Calculated properties

DFT (PBEsol) run on Be in No. 194, (11-20)-oriented surface, film thickness 3.4 Å finished: calculated E_gap = 0.0 eV [lab value: bulk Be (P63/mmc): band gap 0 eV (a metal, no gap)]
r2SCAN+D3(BJ)-ATM run on Mo2WNbTa2 in No. 35 finished: density of states within about 0.4 eV of the Fermi energy = 0.674 states/eV per atom
DFT (PBEsol) run on Ca2SrF6 in No. 139 finished: formation energy from the elements = -3.9 eV per atom
HSE06@PBE run on open-framework Si (Si24) in No. 63, (001)-oriented surface, 19.1-Å-thick slab passivated with hydrogen finished: E_vac − E_CBM = 3.6 eV